Calculated properties

Formula  Space group  Theory  Theoretical density [g/cm³]  Decomposition energy ΔE_d (compound minus competing phases) [meV/atom]  Cohesive energy [eV atom⁻¹]  Total DOS at the Fermi energy [per eV per atom]
Ge1 Pd1 Sb1  P21/c, No. 14  r2SCAN+rVV10  8.24  33  4.06  0.11
Mn1 Si16 Zr15  C2, No. 5  r²SCAN  5.56  33  6.00  0.25